First-principles data

crystal  symmetry  case  method  remark  result
CrMoNb2N4  #6  neutral N monovacancy (V_N) (next to 3 Cr and 3 Nb), 32-atom supercell  hybrid DFT (HSE06)  -  net spin magnetization integrated over the cell 0.034 μB; max. atomic spin moment ms 2.896 μB
HfGeO4  #15  Na incorporated on the Hf sublattice (Na_Hf), site fraction 1/4  DFT (PBEsol)  doubtful: it relaxed to a cell whose proportions differ from the given one's by over 8%  net spin magnetization integrated over the cell 3 μB; max. atomic spin moment ms 0.458 μB
Y2Si2O7  P21/m  Cd substituting for Y, 1 in 8  GAM  -  net spin magnetization integrated over the cell 1 μB; max. atomic spin moment ms 0.218 μB
ε-FeSi  -  Ag incorporated on the Fe sublattice (Ag_Fe), site fraction 1/32  PBEsol+SOC  doubtful: the moment doesn't fit the electron count, so bands are partly filled on this k-mesh  net spin magnetization integrated over the cell 25.9 μB; max. atomic spin moment ms 1.286 μB; highest atom-resolved orbital moment mL in absolute value 0.054 μB
Al2NiO4  #141  Au incorporated on the Al sublattice (Au_Al), site fraction 1/8  HSEsol  -  net spin magnetization integrated over the cell 8 μB; max. atomic spin moment ms 1.722 μB
Mg2SiTe4  #121  Bi incorporated on the Si sublattice (Bi_Si), site fraction 1/8  DFT (r2SCAN)  -  net spin magnetization integrated over the cell 1 μB; max. atomic spin moment ms 0.141 μB
Al2ZnO4 spinel  #227  Nb incorporated on the Zn sublattice (Nb_Zn), site fraction 1/8  DFT (r2SCAN)  doubtful: the moment doesn't fit the electron count, so bands are partly filled on this k-mesh  net spin magnetization integrated over the cell 2.482 μB; max. atomic spin moment ms 1.782 μB
Li2ZnGeSe4  Pc  Br substituting for Se (site 3 of 4), 1 in 16  DFT (LDA)  -  net spin magnetization integrated over the cell 0.999 μB; max. atomic spin moment ms 0.148 μB
MgTe  #160  In incorporated on the Mg sublattice (In_Mg) (site 1 of 3), site fraction 1/21  DFT (r2SCAN)  -  net spin magnetization integrated over the cell 1 μB; max. atomic spin moment ms 0.251 μB
Li2CdGeS4  Pmn21  neutral Cd vacancy, 32-atom cell  TASK  -  net spin magnetization integrated over the cell 2 μB; max. atomic spin moment ms 0.509 μB
hexagonal Gd2O3  P-3m1  -  DFT (PBEsol)  -  net spin magnetization integrated over the cell 84 μB; max. atomic spin moment ms 6.839 μB
CdSiP2  I-42d  V substituting for Cd, 1 in 10  PBEsol+SOC  -  net spin magnetization integrated over the cell 2.999 μB; max. atomic spin moment ms 2.268 μB; highest atom-resolved orbital moment mL in absolute value 0.114 μB
NiFeMn2  #119  W incorporated on the Mn sublattice (W_Mn) (site 1 of 2), site fraction 1/16  DFT (r2SCAN)  doubtful: a reported test of magnetic order or of stability may not show what is said of it  net spin magnetization integrated over the cell 79.92 μB; max. atomic spin moment ms 3.732 μB
Nb4Ba5O15  #164  Pd incorporated on the Nb sublattice (Pd_Nb) (3-fold site), site fraction 1/4  DFT (PBEsol)  -  net spin magnetization integrated over the cell 1 μB; max. atomic spin moment ms 0.252 μB
SiS2  P21/c  Bi substituting for S (site 2 of 2), 1 in 24  PBEsol+D3  -  net spin magnetization integrated over the cell 1 μB; max. atomic spin moment ms 0.271 μB
ordered W0.5Mo0.5O2  #187  neutral Mo monovacancy (V_Mo), biaxially strained by +2% in the (0001) plane, cell of 24 atoms  DFT (LDA)  doubtful  net spin magnetization integrated over the cell 0.166 μB; max. atomic spin moment ms 0.037 μB